Simulation summary

According to r2SCAN meta-GGA, tetragonal Sr2IO6 (P4/mnc) has a main component Vzz of the EFG tensor at Sr of 7.67 ×10²¹ V/m², an EFG asymmetry parameter η at the Sr site of 0.40, a size of the Sr NMR quadrupolar coupling CQ of 56.6 MHz, a Sr NQR frequency ν_NQR (highest line) of 9.31 MHz, a main component Vzz of the EFG tensor at I of -3.28 ×10²¹ V/m² and an EFG asymmetry parameter η at the I site of 0.00.